## FrLaO2 (space group P63/mmc, No. 194)
GGA-PBEsol results
Voigt–Reuss–Hill shear modulus: 29.48 GPa
Hill Young's modulus EH: 77.82 GPa
elastic modulus C11: 152.9 GPa
elastic modulus C12: 59.59 GPa
elastic modulus C13: 33.90 GPa

## Co3NiRh2Ti2 (space group Fmmm, No. 69), -1.2% uniaxial strain along [001]
r²SCAN results
remark: without LO-TO splitting
highest-frequency Γ mode without LO–TO splitting: 295 1/cm

## Br3Hg (space group C2, No. 5)
GGA-PBEsol results
formation energy per atom: -0.49 eV atom⁻¹

## Ca3SSe2 (space group Immm, No. 71)
PET-OMat-S (machine-learned potential) results
min. optical phonon freq. at Γ (imag. as negative): 108.8 1/cm
average κL at room temperature: 8.187 W m-1 K-1
mean κ_lat of the monoisotopic crystal at room temperature: 8.521 W m-1 K-1

## ZrTiCl4F2 (space group I4/mmm)
r²SCAN results
net magnetization: 0.25 μ_B/atom

## Ba2GeZn (space group R3m, No. 160)
r²SCAN+rVV10 results
formation energy per atom: -0.46 eV atom⁻¹

## Pd3Si3Ti2Zr (space group P3m1, No. 156)
DFT-LDA results
calculated E_gap: 0.79 eV

## GaN5Sc4 (space group Immm, No. 71)
GGA-PBEsol results
remark: without LO-TO splitting
highest-frequency Γ mode without LO–TO splitting: 659 1/cm

## strontium thioaluminate (space group I422, No. 97)
PBEsol+SOC results
Voigt–Reuss–Hill shear modulus: 24.98 GPa
Hill Young's modulus EH: 61.97 GPa
elastic modulus C11: 61.47 GPa
elastic modulus C12: 22.12 GPa
elastic modulus C13: 19.92 GPa

## Cu3Ti (space group Pm-3m, No. 221)
r²SCAN results
density of states within about 0.4 eV of the Fermi energy: 1.078 states/eV per atom
spin polarisation in the vicinity of the Fermi level: 32.39 %
max. Γ phonon freq. (computed cell): 248.2 1/cm
max. atomic spin moment ms: 0.967 μB

## AlAu6Ta (space group P4/mmm, No. 123)
GGA-PBEsol results
density of states within about 0.2 eV of the Fermi energy: 0.320 states/eV per atom
elastic modulus C11: 260.8 GPa
elastic modulus C12: 84.75 GPa
elastic modulus C13: 162.1 GPa
elastic modulus C33: 228.4 GPa
elastic modulus C44: 44.10 GPa

## NaCl-type thallium(I) iodide, on the lattice of TlAt
PBEsol+SOC results
remark: without LO-TO splitting
highest-frequency Γ mode without LO–TO splitting: 44 1/cm
experimental value: unstrained TlI (CsCl type, Pm-3m): zone-centre TO phonon 53 cm⁻¹ (infrared absorption)

## MgH4O2Cl2 (space group C2/m)
r²SCAN+D3(BJ) results
total (electronic + ionic) dielectric constant: 5.8

## CdSbP (space group C2), +0.5% uniaxial strain along [100]
B3LYP results
volume: 29.0 Å3/atom

## Ga2O5Zn2 (space group R3m, No. 160)
GGA-PBEsol results
elastic modulus C13: 111.9 GPa
elastic modulus C33: 294.2 GPa
elastic modulus C44: 49.76 GPa
Hill-averaged Poisson ratio: 0.367
polycrystalline P-wave velocity: 6.408 km s⁻¹
transverse sound velocity vt of the polycrystalline aggregate: 2.937 km s⁻¹

## Al7As2P4Sb (space group R3m, No. 160)
GGA-PBEsol results
remark: without LO-TO splitting
highest-frequency Γ mode without LO–TO splitting: 450 1/cm